Computed values

Q: What does RPBE-D3//r2SCAN+rVV10 give for SiH2(NEt2)2 adsorbed on α-cristobalite SiO2(101) with 4.9 Si-CH3 per nm² (molecular adsorbate, areal density 0.61 nm⁻²) (remark: not checked against measurements)?
A: The adsorption energy (negative if bound) is -0.60 eV.

Q: What does RPBE-D3//r2SCAN+rVV10 give for SiHCl3 on clean monoclinic ZrO2(-111) (molecular adsorbate, areal density 0.75 nm⁻²) (remark: not checked against measurements; at best metastable, as a reacted form is lower in r2SCAN+rVV10)?
A: The adsorption energy (negative if bound) is -0.98 eV.

Task: estimate the rev-vdW-DF2 result for HCHO* on Ru(10-15) (remark: this method missed its lab check).
Answer: adsorption energy (negative if bound) -1.82 eV and formation energy (against CH4(g), H2O(g) and H2(g)) 0.52 eV

Q: What does ωB97M-V//r2SCAN+rVV10 give for WF6 on a fluorinated bixbyite In2O3(111) slab with 3.4 F in bridging sites per nm² (molecular adsorbate, areal density 0.56 nm⁻²) (remark: not checked against measurements; at best metastable, as a reacted form is lower in r2SCAN+rVV10; a bond of the surface opens)?
A: The adsorption energy (negative if bound) is -1.62 eV.

Q: What does RPBE-D3//r2SCAN+rVV10 give for HfCp(NMe2)3 adsorbed on chlorinated rutile TiO2(110), with 2.6 terminal Cl and 2.6 bridging Cl per nm² (molecular adsorbate, areal density 0.87 nm⁻²) (remark: not checked against measurements; the gap nearly closes, so it's sensitive to the cell and method; depends on the slab's thickness)?
A: The adsorption energy (negative if bound) is -1.28 eV.

Task: estimate the r2SCAN+rVV10 result for Zr(NMe2)4 adsorbed on hydroxylated rutile SnO2(110), with 4.7 terminal OH and 4.7 bridging OH per nm² (molecular adsorbate, areal density 0.78 nm⁻²) (remark: not checked against measurements; the gap nearly closes, so it's sensitive to the cell and method; depends on the slab's thickness; at best metastable, as a reacted form is lower in r2SCAN+rVV10).
Answer: adsorption energy (negative if bound) -1.07 eV

Task: estimate the rev-vdW-DF2//r2SCAN+rVV10 result for TaCl5 adsorbed on β-Si3N4(0001) with 6.0 OH and 6.0 NH per nm² (coverage 0.67 per nm², intact) (remark: not checked against measurements; the surface is metastable, as it has a lower form; a bond of the surface opens).
Answer: adsorption energy (negative if bound) -1.21 eV

Q: What does r2SCAN+rVV10 give for InCl3 adsorbate on a fluorinated m-HfO2(-111) slab, 18.3 F atoms/nm² (molecular adsorbate, areal density 0.76 nm⁻²) (remark: not checked against measurements; partly dissociated, with a bond stretched by over 18%; counts from the monomer, though the vapour can be largely dimers; the surface is metastable, as it has a lower form; a bond of the surface opens)?
A: The adsorption energy (negative if bound) is -1.23 eV.